Computed values

- trigonal Zn₃Hg₂MgS₆ (No. 156): PBEsol lowest optical phonon at the zone centre (negative if imaginary) 21.11 cm⁻¹
- rhombohedral CuK₂RbCsAs₂ (No. 160): MACE-MPA-0 (machine-learned potential) shear modulus (Hill average) 6.19 GPa, Young's modulus (Hill average) 16.37 GPa, elastic constant C11 32.69 GPa, elastic constant C12 12.59 GPa, elastic constant C13 7.76 GPa, elastic constant C33 21.40 GPa